* HfOS (P2₁3), (001) slab, 5.6 Å thin film: PBE0@PBE ionization potential 6.72 eV
* GeSSe (P3m1), sheet, 1 layer: TPSS (remark: doubtful) ionization potential 5.98 eV
* SnSiS2Se2 (Pm), sheet, 2 layers: HSE (remark: doubtful) ionization potential 6.01 eV
* SiGe₅C₆ (P31m), (101̄0) slab, 14.3 Å thin film: DFT-LDA ionization potential 4.69 eV
* roquesite (CuInS₂), (110) slab, 3.9 Å thin film: GGA-PBE ionization potential 5.41 eV [expt.: CuInS2 (I-42d): ionisation energy 5.05 eV]
* MgI2, Cu substituting for Mg in a sheet, 1 in 12: HSE06+D3(BJ) ionization potential 6.78 eV
* Pb₂PF (R3̄m), (112̄0) slab, 8.3 Å thin film: r²SCAN ionization potential 4.16 eV
* wurtzite MgO, (101̄0) slab, 5.7 Å thin film: DFT-LDA ionization potential 5.90 eV [expt.: MgO (Fm-3m): ionisation energy 6.7 eV (MIES)]
* B₃N₂As (Imm2), (100) slab, 5.7 Å thin film: GGA-PBE ionization potential 5.81 eV
* Al6As5P (P31m), (10-10) surface, 12.0 Å film: GGA-PBE ionization potential 5.44 eV
* ordered Sn₀.₅Ge₀.₅O₂ (P2₁/c), (001) slab, 10.2 Å thin film: r²SCAN ionization potential 7.63 eV
* wurtzite InP (P6₃mc), (112̄0) slab, 8.4 Å thin film: r²SCAN ionization potential 5.61 eV [expt.: InP (F-43m): ionisation energy 5.85 eV]